Computed values

Calculations on Ba2Mn2AuP3 in P3m1 with r2SCAN+rVV10 yield a crystallographic density Dx of 5.89 g/cc, an energy of cohesion of 4.19 eV per atom and a D(EF) of 0.142 per eV per atom.

Calculations on YIn2 in Imma with r2SCAN yield an atomic volume of 25.6 Å³/atom.

Calculations on NaCa2N in R-3m with r2SCAN yield an atomic volume of 27.0 Å³/atom.

With r2SCAN with independent particles and HSE06's gap, at 589 nm, we obtain for Rb2Br3ClF2 in I4mm (gap: HSE06, wavelength: 589, thickness: 500) a refractive index at 589 nm (for photon energies below the direct gap) of 1.82 and a birefringence at 589 nm (if below the direct band gap) of 0.789.